With DFT-r2SCAN, we obtain for Al<sub>4</sub>Ge<sub>2</sub>La<sub>2</sub>Pd in I4/mmm, tetragonal an electron occupation of the 3p subshell per aluminum atom of 1.9, an E<sub>F</sub>-referenced center of mass of the occupied Al 3p partial DOS of -3.91 eV, an electron occupation of the 4s subshell per germanium atom of 1.3, an E<sub>F</sub>-referenced center of mass of the occupied Ge 4s partial DOS of -8.57 eV, an electron occupation of the 4p subshell per germanium atom of 2.8 and an E<sub>F</sub>-referenced center of mass of the occupied Ge 4p partial DOS of -2.76 eV.